First-principles data

Q: What does SevenNet-l3i5 (machine-learned potential) give for the (100) surface of SnSi2Ge3 in Pmn21 (4.1 Å film, hydrogen-capped)?
A: The surface energy relative to the bulk and H2 molecules is 0.370 J/m².

Task: estimate the r2SCAN result for a neutral aluminum vacancy (site 1 of 2) in ScGaAl2O6 in R3 (40-atom cell).
Answer: net spin moment of the cell 3 μB and largest spin moment on one atom 0.507 μB

Task: estimate the LDA (VWN) result for a sheet of ZrNCl in R-3m (1 layer).
Answer: hole mass (harmonic mean over directions) 3.539 m_e

Task: estimate the GFN1-xTB (tight binding) result for neutral interstitial zirconium in Zr2S3Se in P3m1 (24-atom cell) (remark: doubtful: it relaxed to a cell whose proportions differ from the given one's by over 8%).
Answer: density of states within about 0.4 eV of the Fermi level 0.810 states/eV per atom